{"formula": "clean Si(001)-(2×1) surface", "case": "reaction PH2C(CH3)3(g) → PHC(CH3)3* + H* (dissociative adsorption) at facing atoms of two dimer rows (bare Si and bare Si), surface supercell of 2.36 nm²", "xc": "r2SCAN+rVV10", "P-Si distance at the transition state (a bond that the reaction forms) [Å]": 2.30, "H-Si distance at the transition state (a bond that the reaction forms) [Å]": 1.74, "P-H distance at the transition state (a bond that the reaction breaks) [Å]": 1.86, "lower bound on the transition state's imaginary frequency [cm-1]": 816}